Simulation summary

Calculations on PdAu4Al(010) surface (Amm2, orthorhombic) (8.0 Å thick layer) with DFT-PBEsol yield an average distance from each atom to its closest neighbor of 2.594 Å, a film thickness measured between the outermost atomic centers of 6.113 Å and a separation of the closest pair of atoms of 2.475 Å.
Calculations on LaY5Al4(101) surface (P4/mmm, tetragonal) (10.5 Å thick layer) with DFT-r2SCAN yield an average distance from each atom to its closest neighbor of 3.124 Å, a film thickness measured between the outermost atomic centers of 9.368 Å and a separation of the closest pair of atoms of 3.006 Å.
With DFT-PBEsol, we obtain for terbium diboride(11-20) surface (P6/mmm, hexagonal) (8.0 Å thick layer) an average distance from each atom to its closest neighbor of 2.021 Å, a film thickness measured between the outermost atomic centers of 6.748 Å and a separation of the closest pair of atoms of 1.627 Å.
With DFT-r2SCAN, we obtain for WRh(101) surface (P4/mmm, tetragonal) (4.5 Å thick layer) an average distance from each atom to its closest neighbor of 2.564 Å, a film thickness measured between the outermost atomic centers of 2.264 Å and a separation of the closest pair of atoms of 2.546 Å.
With DFT-r2SCAN, we obtain for the (100) surface of CaCo2B2N (I4/mmm) (6.9 Å film) an average distance from each atom to its closest neighbor of 1.789 Å, a film thickness measured between the outermost atomic centers of 5.444 Å and a separation of the closest pair of atoms of 1.369 Å.
With DFT-PBEsol, we obtain for a slab model of the (0001) surface of V3Ru2Fe2 (~12 Å thick, indexed on the ordered crystal's axes, outermost Fe replaced by Co) an average distance from each atom to its closest neighbor of 2.355 Å, a height difference Δz between the highest and lowest atoms of 10.14 Å and a nearest-neighbor distance between a substituted site and the rest of the film of 2.112 Å.
With DFT-r2SCAN, we obtain for the (001) surface of Au12Ge (Im-3) (3.8 Å film) an average distance from each atom to its closest neighbor of 2.760 Å, a film thickness measured between the outermost atomic centers of 2.776 Å and a separation of the closest pair of atoms of 2.721 Å.
Calculations on MgZn2Te3(100) surface (I-4m2, tetragonal) (8.7 Å thick layer) with DFT-HSE06 yield an average distance from each atom to its closest neighbor of 2.642 Å, a film thickness measured between the outermost atomic centers of 7.115 Å and a separation of the closest pair of atoms of 2.606 Å.
With r2SCAN+D3(BJ), we obtain for a 2D sheet of MgSc2Br6 (C2/m, monoclinic) (3 layers thick) an average distance from each atom to its closest neighbor of 2.670 Å, a height difference Δz between the highest and lowest atoms of 16.32 Å and a mean interlayer d-spacing of 6.394 Å.
With DFT-r2SCAN, we obtain for PtSn2(010) surface (P2_1/c, monoclinic) (9.9 Å thick layer) an average distance from each atom to its closest neighbor of 2.636 Å, a film thickness measured between the outermost atomic centers of 8.397 Å and a separation of the closest pair of atoms of 2.614 Å.
Calculations on Ru2CuO6(100) surface (P4_2/mnm, tetragonal) (9.0 Å thick layer) with DFT-r2SCAN yield an average distance from each atom to its closest neighbor of 1.868 Å, a film thickness measured between the outermost atomic centers of 9.048 Å and a separation of the closest pair of atoms of 1.745 Å.
With DFT-r2SCAN, we obtain for Ca3Pd2Ga3Ge(10-10) surface (P-62m, hexagonal) (12.6 Å thick layer) an average distance from each atom to its closest neighbor of 2.750 Å, a film thickness measured between the outermost atomic centers of 11.32 Å and a separation of the closest pair of atoms of 2.564 Å.
Calculations on B2 uranium arsenide(110) surface (9.8 Å thick layer) with DFT-PBEsol yield an average distance from each atom to its closest neighbor of 2.930 Å, a film thickness measured between the outermost atomic centers of 7.541 Å and a separation of the closest pair of atoms of 2.869 Å.
With DFT-r2SCAN, we obtain for TiTa2Mo(010) surface (Immm, orthorhombic) (4.6 Å thick layer) an average distance from each atom to its closest neighbor of 2.639 Å, a film thickness measured between the outermost atomic centers of 2.161 Å and a separation of the closest pair of atoms of 2.594 Å.
Calculations on Mg5In6Al(001) surface (Immm, orthorhombic) (6.8 Å thick layer) with DFT-r2SCAN yield an average distance from each atom to its closest neighbor of 3.108 Å, a film thickness measured between the outermost atomic centers of 4.638 Å and a separation of the closest pair of atoms of 3.066 Å.
Calculations on Ni3Au2CuSn6(10-10) surface (P-3m1, trigonal) (3.5 Å thick layer) with DFT-r2SCAN yield an average distance from each atom to its closest neighbor of 2.556 Å, a film thickness measured between the outermost atomic centers of 2.202 Å and a separation of the closest pair of atoms of 2.516 Å.
Calculations on the (100) surface of La2Cr2CSi2 (I4/mmm) (9.9 Å film) with DFT-r2SCAN yield an average distance from each atom to its closest neighbor of 2.280 Å, a film thickness measured between the outermost atomic centers of 8.376 Å and a separation of the closest pair of atoms of 1.853 Å.
Calculations on Pb3SnSe3Te(110) surface (P4mm, tetragonal) (6.3 Å thick layer) with DFT-r2SCAN yield an average distance from each atom to its closest neighbor of 2.805 Å, a film thickness measured between the outermost atomic centers of 3.068 Å and a separation of the closest pair of atoms of 2.779 Å.
With DFT-r2SCAN, we obtain for the (100) surface of VCr7 (I4/mmm) (4.0 Å film) an average distance from each atom to its closest neighbor of 2.267 Å, a film thickness measured between the outermost atomic centers of 2.161 Å and a separation of the closest pair of atoms of 2.226 Å.
Calculations on BaIr4Si4(001) surface (I4/m, tetragonal) (4.1 Å thick layer) with DFT-r2SCAN yield an average distance from each atom to its closest neighbor of 2.370 Å, a film thickness measured between the outermost atomic centers of 2.290 Å and a separation of the closest pair of atoms of 2.236 Å.
Calculations on Sc4RhPd3(110) surface (P4/mmm, tetragonal) (9.1 Å thick layer) with DFT-r2SCAN yield an average distance from each atom to its closest neighbor of 2.730 Å, a film thickness measured between the outermost atomic centers of 6.997 Å and a separation of the closest pair of atoms of 2.598 Å.
With DFT-r2SCAN, we obtain for Nb2V3Fe(10-10) surface (P6_3/mmc, hexagonal) (12.9 Å thick layer) an average distance from each atom to its closest neighbor of 2.559 Å, a film thickness measured between the outermost atomic centers of 11.50 Å and a separation of the closest pair of atoms of 2.353 Å.
With DFT-HSE06, we obtain for CsScMnBr6(11-20) surface (P312, trigonal) (3.4 Å thick layer) an average distance from each atom to its closest neighbor of 2.587 Å, a film thickness measured between the outermost atomic centers of 3.567 Å and a separation of the closest pair of atoms of 2.432 Å.
With DFT-r2SCAN, we obtain for Sr2AsCl(11-20) surface (R-3m, rhombohedral) (11.1 Å thick layer) an average distance from each atom to its closest neighbor of 3.007 Å, a film thickness measured between the outermost atomic centers of 9.209 Å and a separation of the closest pair of atoms of 2.967 Å.